Formula	Case	Functional	Remark	Quadrupole coupling C_Q of ¹⁷O [MHz]
non-crystalline InGaZnO4 formed by cooling at 270 kelvin per picosecond	O atom (bonded to 2 In, 1 Ga and 1 Zn at 1.97 to 2.36 Å), quenched, defect-free, sample ID 7	LAK on r2SCAN geometries	such values missed their lab check; a learned potential made the glass	-1.57